First-principles data

* PdAsO4 (I41md), (110) surface, 9.2 Å film: TASK density of states within about 0.2 eV of the Fermi level 0.360 states/eV per atom
* hexagonal W2MoCrN4(11-20) slab (P-6m2), film thickness 4.2 Å: r2SCAN+rVV10 density of states within about 0.2 eV of the Fermi level 0.362 states/eV per atom